CsCl-type LaCd (Pm-3m) | DFT-r2SCAN | volumetric mass density: 6.88 g/cc | energy relative to competing phases: -33 meV/atom | cohesive energy per atom: 2.87 eV atom⁻¹ | total DOS at the Fermi energy: 0.99 per eV per atom
Pb6Hf15C10 (#164) | DFT-r2SCAN | volumetric mass density: 12.91 g/cc | energy relative to competing phases: 14 meV/atom | cohesive energy per atom: 6.91 eV atom⁻¹ | total DOS at the Fermi energy: 0.31 per eV per atom
MoB6O12 (#148) | r²SCAN+rVV10 | volumetric mass density: 2.48 g/cc | cohesive energy per atom: 6.48 eV atom⁻¹
AlGaMo (#63) | r²SCAN+rVV10 | volumetric mass density: 7.16 g/cc | energy relative to competing phases: 20 meV/atom | cohesive energy per atom: 4.51 eV atom⁻¹ | total DOS at the Fermi energy: 0.27 per eV per atom
Ag3SbO4 (#76), non-spin-polarized | DFT-r2SCAN | volumetric mass density: 7.58 g/cc | cohesive energy per atom: 3.59 eV atom⁻¹
AlCo2Te (#139) | DFT-r2SCAN | volumetric mass density: 6.65 g/cc | energy relative to competing phases: 161 meV/atom | cohesive energy per atom: 4.00 eV atom⁻¹ | total DOS at the Fermi energy: 0.37 per eV per atom
IrLa2Si3 (#70) | r²SCAN+rVV10 | volumetric mass density: 7.10 g/cc | energy relative to competing phases: 9 meV/atom | cohesive energy per atom: 6.07 eV atom⁻¹ | total DOS at the Fermi energy: 0.33 per eV per atom
Sc2Th2Y6Ca2C15 (#10) | DFT-PBEsol | volumetric mass density: 5.34 g/cc | energy relative to competing phases: 74 meV/atom | total DOS at the Fermi energy: 0.41 per eV per atom
Ge2NbN4 (P63/mmc) | DFT-r2SCAN | volumetric mass density: 5.91 g/cc | cohesive energy per atom: 5.23 eV atom⁻¹ | total DOS at the Fermi energy: 0.202 per eV per atom
Sr3P2H4 (#12) | r²SCAN+rVV10 | volumetric mass density: 3.13 g/cc | cohesive energy per atom: 3.28 eV atom⁻¹
CaEr3Ir7Si7 (P4/nmm) | DFT-r2SCAN | volumetric mass density: 11.47 g/cc | total DOS at the Fermi energy: 0.34 per eV per atom
Ca7H12F2 (C2/m) | DFT-r2SCAN | volumetric mass density: 1.97 g/cc | energy relative to competing phases: 23 meV/atom | cohesive energy per atom: 3.27 eV atom⁻¹
Ni11Ge2BTe3 (#38) | DFT-r2SCAN | volumetric mass density: 7.66 g/cc | energy relative to competing phases: 124 meV/atom | cohesive energy per atom: 4.35 eV atom⁻¹ | total DOS at the Fermi energy: 0.49 per eV per atom
CsSi9P3 (Pmmn) | r²SCAN+rVV10 | volumetric mass density: 2.74 g/cc | energy relative to competing phases: 15 meV/atom | cohesive energy per atom: 4.42 eV atom⁻¹
LaCaLi4SbTe2Se (#156) | r²SCAN+rVV10 | volumetric mass density: 4.26 g/cc | energy relative to competing phases: 55 meV/atom | cohesive energy per atom: 3.77 eV atom⁻¹
Cd11Hg6PbSe6S12 (#1) | r²SCAN+rVV10 | volumetric mass density: 6.07 g/cc | energy relative to competing phases: 50 meV/atom | cohesive energy per atom: 2.64 eV atom⁻¹
Ag12V12BrF71 (Pm) | DFT-r2SCAN | volumetric mass density: 3.89 g/cc | energy relative to competing phases: 14 meV/atom | cohesive energy per atom: 4.13 eV atom⁻¹
V2Ru3Te (I4/mmm) | DFT-r2SCAN | volumetric mass density: 8.22 g/cc | energy relative to competing phases: 54 meV/atom | cohesive energy per atom: 5.38 eV atom⁻¹ | total DOS at the Fermi energy: 0.25 per eV per atom
Zr6C5 (#12) | DFT-r2SCAN | volumetric mass density: 6.39 g/cc | energy relative to competing phases: -15 meV/atom | cohesive energy per atom: 7.54 eV atom⁻¹ | total DOS at the Fermi energy: 0.23 per eV per atom
RuNaO3 (#62) | DFT-r2SCAN | volumetric mass density: 5.38 g/cc | energy relative to competing phases: 30 meV/atom | cohesive energy per atom: 4.56 eV atom⁻¹
Nd2NI3 (#12) | vdW-DF-cx | volumetric mass density: 5.93 g/cc | energy relative to competing phases: 27 meV/atom
SnBaO2 (#15) | DFT-r2SCAN | volumetric mass density: 6.23 g/cc | energy relative to competing phases: 146 meV/atom | cohesive energy per atom: 4.86 eV atom⁻¹
VAlO4 (#2) | r²SCAN+U | volumetric mass density: 3.33 g/cc | energy relative to competing phases: -34 meV/atom
Ga2Rh3Li (#164) | DFT-r2SCAN | volumetric mass density: 9.67 g/cc | energy relative to competing phases: -21 meV/atom | cohesive energy per atom: 4.62 eV atom⁻¹ | total DOS at the Fermi energy: 0.32 per eV per atom
Sc23CuSe24S24 (#1) | DFT-r2SCAN | volumetric mass density: 4.03 g/cc | cohesive energy per atom: 4.79 eV atom⁻¹
Ni2RbP4 (#139) | DFT-PBEsol | volumetric mass density: 4.51 g/cc | energy relative to competing phases: 62 meV/atom | total DOS at the Fermi energy: 0.49 per eV per atom
W3V2CrO17 (#1) | r²SCAN+rVV10 | volumetric mass density: 5.54 g/cc | cohesive energy per atom: 6.04 eV atom⁻¹
Zr4GaSi2Te4 (#10), non-spin-polarized | DFT-r2SCAN | volumetric mass density: 5.81 g/cc | cohesive energy per atom: 4.82 eV atom⁻¹ | total DOS at the Fermi energy: 0.309 per eV per atom
Zn3Ga10As4Te12 (P-43n) | r²SCAN+rVV10 | volumetric mass density: 5.63 g/cc | energy relative to competing phases: 10 meV/atom | cohesive energy per atom: 3.11 eV atom⁻¹
Pd6AsS (#14) | DFT-HSE06 | volumetric mass density: 9.93 g/cc | energy relative to competing phases: 17 meV/atom
TiCrO3 (#2) | r²SCAN+U | volumetric mass density: 4.79 g/cc | energy relative to competing phases: 23 meV/atom
HfNiF7 (#4) | r²SCAN+rVV10 | volumetric mass density: 5.83 g/cc | cohesive energy per atom: 5.09 eV atom⁻¹